When the reaction Si-H + HF → Si-F + H2 of one molecule with one Si-H bond in amorphous SiC:H dielectric whose H atomic fraction is 42% (represented by Si40C44H60) (at one 1.5 Å bond picked for a low product, with the attacked Si bonded to 1 H and 3 C, and the leaving H to 1 Si, at the transition state) is calculated with r²SCAN+rVV10 (remark: the glass is a bond-switching model), the Bader effective charge of the Si being attacked is 2.75 e, the Bader charge of the leaving hydrogen is -0.42 e, the Bader charge of the molecule-derived F is -0.78 e and the QTAIM charge of the transferred H atom is 0.36 e.

When the reaction Si-CH3 + HCl → Si-Cl + CH4 of one molecule with one Si-CH3 bond in a-SiCN:H (39 at.% H, Si36N22C28H54) (at one 1.87 Å bond picked for a low transition state, with the attacked Si bonded to 1 N and 3 C, and the leaving C to 3 H and 1 Si at angles of 111°, 111° and 112° to the bond, before the molecule comes) is calculated with r²SCAN+rVV10 (remark: the glass is a bond-switching model), the Bader effective charge of the Si being attacked is 2.88 e and the Bader charge of the leaving carbon is -0.70 e.

We ran r²SCAN+rVV10 on the reaction Si-O + H2S → Si-SH + H-O of one molecule with one Si-O bond in OSG network (SiCOH) of composition Si27C18O45H54 with 1.5 silicon atoms per CH3 group (pre-reaction complex at one representative 1.63 Å Si–O bond, attacked Si coordinated by 3 O and 1 C, leaving O by 2 Si, Si–O–Si angle 148°) (remark: the glass is a bond-switching model) and found that its Bader effective charge of the Si being attacked is 3.16 e, its Bader charge of the leaving oxygen is -1.64 e, its Bader charge of the molecule-derived S is 0.09 e and its QTAIM charge of the transferred H atom is -0.03 e.